DFT (r2SCAN) run on PtSiSb in Pbca, at 300 K finished: cubic forces at classical thermal displacements percent of harmonic = 15, four phonon percent of heat carrying phonons scattering = 3, tunnelling percent of conductivity = 1